We ran v2-sregTM on the point defect S_Se (site 1 of 2) in Sc8C3Se4O (space group R-3m, No. 166) (on 1 of 8 sublattice sites) and found that its DOS within ~0.4 eV of E_F is 0.283 states/eV per atom. When a neutral Fe vacancy in La3Fe2Cu2Si4 (space group Immm) (33-atom cell) is calculated with GAM, the DOS within ~0.4 eV of E_F is 0.779 states/eV per atom. We ran r2SCAN meta-GGA on the point defect Ta_Mo in V7Mo (space group R-3m, No. 166) (on 1 of 4 sublattice sites) and found that its DOS within ~0.4 eV of E_F is 1.456 states/eV per atom. When the point defect Ga_Ge in ScAgGe (space group P-6m2, No. 187) (on 1 of 12 sublattice sites) is calculated with r2SCAN+SOC, the DOS within ~0.4 eV of E_F is 0.255 states/eV per atom. We ran DFT (PBEsol) on a neutral La vacancy in La2Rh3Co2B4 (space group Fmmm) (33-atom cell) and found that its DOS within ~0.4 eV of E_F is 0.316 states/eV per atom. When A15 niobium-germanium is calculated with WC (remark: doubtful: the average over energy may be far from the value at the Fermi level itself, and can even change the other way), the DOS within ~0.4 eV of E_F is 1.138 states/eV per atom. We ran r2SCAN meta-GGA on a neutral S-on-Ru antisite in RuCu3S4 (space group I-42m) (32-atom cell) and found that its DOS within ~0.4 eV of E_F is 0.445 states/eV per atom. When PdAuAg6 (space group P-6m2) is calculated with HISS, the DOS within ~0.4 eV of E_F is 0.227 states/eV per atom. We ran r2SCAN meta-GGA on the neutral point defect v_Co in HfCoNi4 (space group F-43m, No. 216) (24-site supercell) and found that its DOS within ~0.4 eV of E_F is 0.811 states/eV per atom, its spin polarization near E_F is -34.61 %, its total magnetic moment per cell is 8.71 μB and its largest local spin magnetic moment μ_spin is 1.777 μB. We ran PBEsol+SOC on Ba3Ru2NiO9 (space group P-3m1, No. 164) (remark: not the ground state; doubtful) and found that its DOS within ~0.4 eV of E_F is 0.969 states/eV per atom, its largest local spin magnetic moment μ_spin is 0.310 μB and its largest single-atom μ_orb (magnitude) is 0.005 μB. We ran HSE06 hybrid DFT on the neutral point defect v_Ti (site 3 of 5) in WTi5C4Si2 (space group P3m1, No. 156) (48-site supercell) and found that its DOS within ~0.4 eV of E_F is 0.206 states/eV per atom. When Sr3Fe2SnO9 (space group P-3, No. 147) is calculated with HSE06 hybrid DFT, the DOS within ~0.4 eV of E_F is 0.053 states/eV per atom, the spin polarization near E_F is 94.12 % and the largest local spin magnetic moment μ_spin is 3.643 μB. When the point defect Ge_P (next to 6 Nb) in ordered Ta0.375Nb0.625As0.375P0.625 (space group P1, No. 1) (on 1 of 10 sublattice sites) is calculated with r2SCAN meta-GGA, the DOS within ~0.4 eV of E_F is 0.284 states/eV per atom. We ran DFT (PBEsol) on the point defect Pt_Pd (next to 2 Al, 7 Pd and 4 Sc) in Sc2Pd5Al (space group Pbam, No. 55) (on 1 of 20 sublattice sites) and found that its DOS within ~0.4 eV of E_F is 0.522 states/eV per atom. When W2Cr2CN3 (space group P-6m2, No. 187) is calculated with vdW-DF, the DOS within ~0.4 eV of E_F is 0.575 states/eV per atom. We ran rMS-RPBEl on the neutral point defect Hf_i in Hf4GeC2S (space group P-6m2, No. 187) (32-site supercell) and found that its DOS within ~0.4 eV of E_F is 0.342 states/eV per atom. We ran HSE03 on the neutral point defect W_Mo (next to 2 Mo, 4 Ta and 2 W) in TaWMo2 (space group Imm2, No. 44) (36-site supercell) and found that its DOS within ~0.4 eV of E_F is 0.383 states/eV per atom. We ran HSE06 hybrid DFT on the point defect Y_Ba (18-fold site) in Ba3Ir4Ge16 (space group Fmmm, No. 69) (on 1 of 6 sublattice sites) and found that its DOS within ~0.4 eV of E_F is 0.351 states/eV per atom. When a neutral Si-on-Fe antisite in FeCo3Si4 (space group R3) (32-atom cell) is calculated with HISS, the DOS within ~0.4 eV of E_F is 0.090 states/eV per atom, the spin polarization near E_F is 96.42 %, the total magnetic moment per cell is 12 μB and the largest local spin magnetic moment μ_spin is 1.349 μB. When Ir4Co (space group I4/m) is calculated with r2SCAN meta-GGA, the DOS within ~0.4 eV of E_F is 0.911 states/eV per atom, the spin polarization near E_F is -11.76 % and the largest local spin magnetic moment μ_spin is 1.982 μB. We ran DFT (PBEsol) on CoCu2In3 (space group C2/m, No. 12) and found that its DOS within ~0.4 eV of E_F is 0.406 states/eV per atom. When the point defect Zn_Ge (site 3 of 3) in La2Pt3AgGe4 (space group C222, No. 21) (on 1 of 12 sublattice sites) is calculated with DFT (PBEsol), the DOS within ~0.4 eV of E_F is 0.482 states/eV per atom. When the neutral point defect Ru_Co (site 2 of 2) in MoRu4Co3 (space group Cmm2, No. 35) (32-site supercell) is calculated with DFT (PBEsol), the DOS within ~0.4 eV of E_F is 1.089 states/eV per atom, the spin polarization near E_F is 0.98 %, the total magnetic moment per cell is 4.698 μB and the largest local spin magnetic moment μ_spin is 0.625 μB. We ran r2SCAN meta-GGA on Ni substituting for Cu (next to 3 Ag and 9 Cu) in Co2AgCu3 (space group P3m1) (8.33% Ni) and found that its DOS within ~0.4 eV of E_F is 0.504 states/eV per atom, its spin polarization near E_F is -35.25 %, its total magnetic moment per cell is 14.7 μB and its largest local spin magnetic moment μ_spin is 1.952 μB.